Calculated properties

HfCl4 in P2/c | r²SCAN+rVV10 | mean electron mass 2.60 m_e